Computed values

Q: What does r2SCAN meta-GGA give for Ag₂Zr [Cmcm]?
A: The d ln μ/d ln V of the magnetic moment μ is 0.69 and the bulk modulus of elasticity is 117 GPa.

Task: estimate the r²SCAN+U result for UInNa₂Br₈ [P2/m].
Answer: VB1–VB2 splitting in the spin channel of the VBM 0.00 eV and energy offset to the valence-band maximum of the other spin channel 2.02 eV

Q: What does r2SCAN meta-GGA give for CaIr2AlSi [P4/nmm]?
A: The atomic volume is 17 Å3/atom.

Q: What does r²SCAN+rVV10 give for In2Se [P-3m1]?
A: The mean Bader basin volume V_Bader of In is 25.1 Å^3 and the mean Bader basin volume V_Bader of Se is 29.7 Å^3.

Q: What does r2SCAN meta-GGA give for PdPaSi [P3m1]?
A: The mean Bader basin volume V_Bader of Pa is 20.6 Å^3, the mean Bader basin volume V_Bader of Pd is 20.3 Å^3 and the mean Bader basin volume V_Bader of Si is 17.3 Å^3.

Q: What does HSE06 hybrid DFT give for MoWCu₂Sr₄O₁₂ [P4/m]?
A: The calculated band gap with SOC is 3.12 eV.

Q: What does r²SCAN+U give for Mg30NiCoO32 [P4/mmm]?
A: The Mg–O nearest-neighbor distance is 2.08 Å, the Ni–O nearest-neighbor distance is 2.11 Å and the Co–O nearest-neighbor distance is 2.13 Å.

Q: What does r2SCAN meta-GGA give for Ru₂V₂SbAs [Pm]?
A: The per-atom electron population of the occupied Sb(5p) states is 3.5, the VBM-referenced center of mass of the occupied Sb 5p partial DOS is -3.78 eV, the per-atom electron population of the occupied As(4s) states is 1.6, the VBM-referenced center of mass of the occupied As 4s partial DOS is -11.72 eV, the per-atom electron population of the occupied As(4p) states is 3.7 and the VBM-referenced center of mass of the occupied As 4p partial DOS is -4.00 eV.